Compound	Space group	Case	Theory	Result
TaNbN	P-3m1	-	r²SCAN	DOS near E_F (about ±0.2 eV) 0.428 states/eV per atom
Mg₄GaSn	P4/mmm	-	OFR2	DOS near E_F (about ±0.2 eV) 0.365 states/eV per atom
Ba₆Pt₂PdAu	R3	Ni-for-Pt substitution (site 1 of 2), 1 in 6	MACE-MPA-0 (machine-learned potential)	substitution energy 2.03 eV
USb	Pm-3m	(110) surface, 15.6 Å film	PBEsol+SOC	net spin moment 1.30 μB per atom
PdNi₂Ge₂Si	P4mm	-	MACE-MPA-0 (machine-learned potential)	bulk modulus 118 GPa
Pd₄In₃	R-3	-	r2SCAN+rVV10	DOS near E_F (about ±0.4 eV) 0.353 states/eV per atom
Fe₆Ga₂Al	C2/m	neutral Al antisite on the Fe site (next to 1 Al, 9 Fe and 4 Ga), 27-atom cell	BEEF-vdW	DOS near E_F (about ±0.4 eV) 0.635 states/eV per atom; spin polarization near E_F -36.15 %; total spin moment m_s of the cell 38.37 Bohr magnetons; largest local magnetic moment (spin contribution) 2.430 Bohr magnetons
YRuIrSi₂	I-4m2	-	PBEsol+DMFT	max. long-lived d moment (PM state) 0.000 Bohr magnetons; largest instantaneous d-shell magnetic moment 1.410 Bohr magnetons